DFT results

[transition-state theory on HSE06-D3(BJ)//r²SCAN+rVV10] Si0.5Ge0.5(100)-(2×1), with one Cl on each dimer atom, Si2H6 adsorbed, 1.22 nm² cell (remark: not checked against measurements; a lower, reacted state exists; one random arrangement of the alloy): 150 °C rate constant for desorption as the intact molecule, as log10(k/s⁻¹) = 12.3, 250 °C rate constant for desorption as the intact molecule, as log10(k/s⁻¹) = 12.8
[transition-state theory on HSE06-D3(BJ)//r²SCAN+rVV10] 4H-SiC(0001), with one H on each top Si atom, (dimethylamino)trimethylsilane adsorbed, 0.98 nm² cell (remark: not checked against measurements; on the hexagonally stacked one of this polytype's two terraces): 150 °C rate constant for desorption as the intact molecule, as log10(k/s⁻¹) = 11.2, 250 °C rate constant for desorption as the intact molecule, as log10(k/s⁻¹) = 12.2, 350 °C rate constant for desorption as the intact molecule, as log10(k/s⁻¹) = 12.9
[transition-state theory on r²SCAN+rVV10] amorphous HfO2 with 6.7 OH per nm², tetrakis(dimethylamido)hafnium adsorbed on a full inhibitor layer of pivalic acid (bound by tBuCOOH + OH* → C5H9O2* + H2O; 3.3 per nm²), 1.19 nm² cell (remark: not checked against measurements; one patch of a glass that a learned potential made; with estimated vibrations): 150 °C rate constant for desorption as the intact molecule, as log10(k/s⁻¹) = 12.8
[transition-state theory on optB88-vdW//r²SCAN+rVV10] bare TiN(100) slab, ZrCl4 adsorbed on a full inhibitor layer of butanethiol (bound by BuSH → C4H9S* + ½ H2; 5.6 per nm²), 1.78 nm² surface unit cell (remark: not checked against measurements; the reference layer relaxed to a lower form; with estimated vibrations): 150 °C rate constant for desorption as the intact molecule, as log10(k/s⁻¹) = 12.4